DFT results

formula, space group, theory, energy of mixing from Au2PdIn and Au2PdBi in the P4/mmm structure [meV/atom]
Au₄BiInPd₂, P4/mmm, PET-MAD-S 1.6 (machine-learned potential), 13.06